- CsFO7P2Si (space group No. 4), substitutional Ga impurity at the Si site (Ga(Si)), on 1 of 4 sublattice sites: PBEsol+D3(BJ) calculated widest gap in the density of states around EF 5.348 eV, calculated HOMO-LUMO energy gap ΔEHL 0.000 eV
- ordered Hf0.5Zr0.5O2 (space group No. 141), (110) facet, t_film = 7.1 Å: GGA-PBEsol E_vac − E_CBM 2.14 eV
- MgMoPd6 (space group No. 123), substitutional Co impurity at the Pd site (Co(Pd)) (next to 4 Mo and 8 Pd), on 1 of 24 sublattice sites: SevenNet-l3i5 (machine-learned potential) energy of substitution 0.08 eV
- Ca5Ge3O (space group Fmmm), Si substituting for Ge (8-fold site), 1 in 12: LDA density of states within about 0.4 eV of the Fermi energy 0.543 states/eV per atom
- In2OY4 (space group No. 11): GGA-PBEsol density of states within about 0.4 eV of the Fermi energy 0.707 states/eV per atom
- Al3Cu4Zn (space group No. 51), neutral Cu-site vacancy (V(Cu)) (site 1 of 2), 32 atoms/cell: r²SCAN average displacement of first-nearest-neighbor atoms away from the defect site -0.032 angstrom, greatest distance moved by any host atom 0.186 angstrom
- Ru3Te6V (space group No. 148): PET-OMat-S (machine-learned potential) C44 58.90 GPa, highest Γ-point phonon frequency of the simulation cell 239.1 cm⁻¹, Poisson's ratio νH in the Hill approximation 0.269, polycrystalline longitudinal elastic wave velocity vl 4.052 km s⁻¹, aggregate shear-wave velocity VS 2.278 km s⁻¹, elastic-constant Debye temperature TD 267.0 K
- AlCdCuS3 (space group No. 8): HSE06 volume 20.7 Å³/atom